## arsenic diffusion step along a linkage running from Ge at the Si(III) position through NH at the O position to Si(IV) at the interface between Si(111) and SiO2 (model A, across 33, 149° Si–O–Si angle), strained by -1.2%
PET-MAD (a learned potential) results
formation energy relative to the atom in crystalline Si: 3.45 eV
energy change in the hop: 0.780 eV

## P substituting for Si in the film (site 12, 7 Ti and 1 Si neighbors) of the amorphous Ti0.50Si0.50/Si contact (wide sample 1)
a tunnelling model on r2SCAN (unrelaxed) results
log10 of the contact resistivity in Ω cm²: -9.36